Computed values

## Ba4Zr3TiO12 (P4/mmm)
PBEsol results
remark: doubtful
hole conductivity effective mass (directional harmonic mean): 1.384 m0

## Sn₂SSe₃ (P3m1, No. 156), -0.75% biaxial strain in the (0001) plane
mBJ results
remark: doubtful
hole conductivity effective mass (directional harmonic mean): 0.647 m0